Computed values

InAlP2 (#115), Pd(Al) center, best-case growth conditions for incorporation, μ_Pd = -0.79 eV and μ_Al = -1.14 eV with the elemental standard states as zero by r2SCAN with HSE06 band edges (remark: not checked against measurements) -> formation energy in the -3 charge state with the Fermi level at the valence band maximum 7.01 eV, defect formation energy E^f for a mid-gap Fermi level 1.93 eV
WO3 (P21/c), Ca on W's site, in the growth that favours it most, with chemical potentials relative to the elements of -6.87 eV for Ca and -5.96 eV for W by r2SCAN with HSE06 band edges (remark: not checked against measurements) -> formation energy in the -2 charge state with the Fermi level at the valence band maximum 9.89 eV, defect formation energy E^f for a mid-gap Fermi level 6.78 eV
Al7BN8 (Cm), Re on Al's site, an ordered alloy, on the 4b site with 4 N neighbours at a mean 1.90 Å, in the growth that favours it most, with chemical potentials relative to the elements of 0 eV for Re and -2.23 eV for Al by r2SCAN with HSE06 band edges (remark: the host itself is unstable; the chemical potentials are unsure; an unsure finite-size correction; not checked against measurements) -> formation energy in the +4 charge state with the Fermi level at the valence band maximum -3.42 eV, formation energy in the +3 charge state with the Fermi level at the valence band maximum -2.75 eV, formation energy in the -3 charge state with the Fermi level at the valence band maximum 17.32 eV, formation energy in the -4 charge state with the Fermi level at the valence band maximum 23.05 eV
zinc-blende CdTe (F-43m), interstitial Cu, in the growth that favours it most, with chemical potentials relative to the elements of 0 eV for Cu by r2SCAN+rVV10 with HSE06 band edges + a hydrogenic model with r2SCAN's band mass (remark: a lower state may be missing; not checked against measurements) -> formation energy in the 0 charge state with the Fermi level at the valence band maximum 1.76 eV
HfZrO4 (P-1), Pt on Hf's site, an ordered alloy, in the growth that favours it most, with chemical potentials relative to the elements of 0 eV for Pt and -9.21 eV for Hf by r2SCAN with HSE06 band edges (remark: not checked against measurements) -> formation energy in the -4 charge state with the Fermi level at the valence band maximum 16.38 eV, defect formation energy E^f for a mid-gap Fermi level 1.43 eV
In3AlAs4 (#215), Pd(In) center, ordered alloy, at the chemical-potential limit that minimizes the defect formation energy, μ_Pd = -0.78 eV and μ_In = -0.57 eV referenced to the elements by r2SCAN+rVV10 with HSE06 band edges + a polaron self-interaction correction (remark: not checked against measurements) -> formation energy in the 0 charge state with the Fermi level at the valence band maximum 2.13 eV, defect formation energy E^f for a mid-gap Fermi level 2.13 eV
ferroelectric lithium metatantalate, Pd(Ta) center, chemical potentials referenced to the elemental phases by HSE06 (remark: an unsure finite-size correction; a hybrid suits this metal reservoir poorly; not checked against measurements) -> formation energy in the -5 charge state with the Fermi level at the valence band maximum 29.04 eV
cristobalite-like germanium(IV) selenide (#122), Ni(Ge) center, best-case growth conditions for incorporation, μ_Ni = -0.5 eV and μ_Ge = -0.33 eV with the elemental standard states as zero by r2SCAN+rVV10 with HSE06 band edges (remark: a lower state may be missing; an unsure finite-size correction; not checked against measurements) -> formation energy in the -4 charge state with the Fermi level at the valence band maximum 9.10 eV
cubic boron monoarsenide, K(i) center, growth conditions chosen to minimise the dopant's formation energy, K chemical potential -1.74 eV referenced to the element by r2SCAN with HSE06 band edges (remark: a lower state may be missing; not checked against measurements) -> formation energy in the +1 charge state with the Fermi level at the valence band maximum 10.12 eV, defect formation energy E^f for a mid-gap Fermi level 11.03 eV
monoclinic hafnium(IV) oxide, P(O) center, 4e Wyckoff site, 3 Hf + 1 O neighbours, mean distance 2.19 Å, most favourable growth conditions, Δμ_P = -0.16 eV and Δμ_O = -4.35 eV relative to the elemental phases by r2SCAN with HSE06 band edges (remark: not checked against measurements) -> formation energy in the -2 charge state with the Fermi level at the valence band maximum 13.48 eV
HfSiO4 (I41/amd), Sr on Hf's site, in the growth that favours it most, with chemical potentials relative to the elements of -6.17 eV for Sr and -9.45 eV for Hf by r2SCAN with HSE06 band edges + a polaron self-interaction correction (remark: not checked against measurements) -> formation energy in the -1 charge state with the Fermi level at the valence band maximum 6.82 eV
ζ-diniobium pentoxide, Pt(i) center, growth conditions chosen to minimise the dopant's formation energy, Pt chemical potential 0 eV referenced to the element by r2SCAN with HSE06 band edges (remark: a lower state may be missing; not checked against measurements) -> formation energy in the +3 charge state with the Fermi level at the valence band maximum -4.74 eV, formation energy in the +2 charge state with the Fermi level at the valence band maximum -2.40 eV